Cu2SSe2Zr (C2/m) was studied in r2SCAN, where its band center ε_3p − E_VBM of occupied S states equals -3.83 eV.
CaCuLuSSe2 (Cmcm) was studied in r2SCAN, where its band center ε_4p − E_VBM of occupied Se states equals -2.79 eV, its occupation n_3p per S atom equals 5.0 and its band center ε_3p − E_VBM of occupied S states equals -3.72 eV.
Within r2SCAN+rVV10, AgBrCl6Mo (P1) is found to have a band center ε_3p − E_VBM of occupied Cl states of -3.02 eV.
Ba2S8Sn3 (C2/m) was studied in r2SCAN+rVV10, where its band center ε_3p − E_VBM of occupied S states equals -1.78 eV.
K2Na3TlI6 (C2/m) was studied in r2SCAN+rVV10, where its band center ε_5p − E_VBM of occupied I states equals -1.36 eV.
Within r2SCAN, C2ScSe2Y3 (P3m1) is found to have a band center ε_4p − E_VBM of occupied Se states of -3.29 eV.
NaCrGe2Cl8 (P-1) was studied in r2SCAN+U+rVV10, where its band center ε_3p − E_VBM of occupied Cl states equals -2.21 eV.
As3Ge3Rb (Pnma) was studied in r2SCAN+rVV10, where its band center ε_4s − E_VBM of occupied As states equals -10.74 eV, its occupation n_4p per As atom equals 3.6 and its band center ε_4p − E_VBM of occupied As states equals -3.10 eV.
Cs2AgTaS4 (Fddd) was studied in r2SCAN+rVV10, where its band center ε_3p − E_VBM of occupied S states equals -1.98 eV.
Within r2SCAN+rVV10, GaHTe (Cm) is found to have a band center ε_5s − E_VBM of occupied Te states of -10.84 eV, an occupation n_5p per Te atom of 4.2 and a band center ε_5p − E_VBM of occupied Te states of -2.36 eV.
Within r2SCAN+rVV10, CsPdPS4 (I4/mcm) is found to have a band center ε_3p − E_VBM of occupied S states of -2.79 eV.
Within r2SCAN+rVV10, IrSbBr6 (C2) is found to have a band center ε_4p − E_VBM of occupied Br states of -3.23 eV.